Calculated properties

[LDA on r2SCAN+rVV10 geometries] free-standing (111) slab of monoclinic (P21/c) ZrO₂ with 5 cation layers, O → 2 F substitution, 1 per 49 Å² on each side (remark: not checked against measurements): E_surf (mean of both faces, relative to the crystal and free HF and H2O at 0 K) = 0.75 J/m2, relative energy (references: monoclinic P21/c bulk, free HF and free H₂O, 0 K) = 231.4 meV per cation, energy of the exchange reaction between the bare film and HF, evolving H₂O, per O replaced by 2 F (negative if exothermic) = -2.371 eV, absolute difference in E_vac between the top and bottom surfaces = 0.00 eV
[rev-vdW-DF2] Rh₂Si (Pnma), (111) slab, outer planes as cut: Rh/Si/Si/Rh at depths of 0.0/0.6/0.8/0.9 Å, axes: 5.5 × 3.9 × 7.4 Å (remark: not checked against measurements): E_surf (at mid-range chemical potentials) = 2.20 J/m2, E_surf (Si-poor limit) = 2.34 J/m2, E_surf (Si-rich limit) = 2.06 J/m2